When Fe on Al's site in alpha-Al2O3 (R-3c) (charge 0, spin 5/2, about C3 symmetry, nucleus: Al with 6 O at 1.84 to 1.97 Å, 3.22 Å from the atom with the most spin, mean of 3 alike) is calculated with HSE06 hybrid DFT, the ²⁷Al C_Q is 2.07 MHz, the asymmetry of the EFG tensor is 0.39, the spin density integrated over the atom's Voronoi cell is 0.003 electrons, the s contribution to the site's PAW-sphere spin magnetisation is 0.001 electrons, the p-projected spin magnetization within the atom's PAW sphere is 0.001 electrons and the N_d↑ − N_d↓ in the atom's PAW sphere is 0.001 electrons.